Simulation summary

formula & system & method & zero-point correction to the activation barrier (from the adsorbed state) [eV] & zero-point correction to the transition-state energy (relative to the separated reactants) [eV] & zero-point correction to the adsorption energy before reaction [eV] & zero-point correction to the reaction energy (from the separated reactants to the product) [eV] \\
\hline
otherwise Cl-terminated Si(001)-(2×1) & reaction H2O(g) → OH* + H* (dissociative adsorption) at the two atoms of one dimer (bare Si and bare Si), 2.36 nm² cell & r2SCAN+rVV10 & -0.16 & -0.04 & 0.12 & 0.02 \\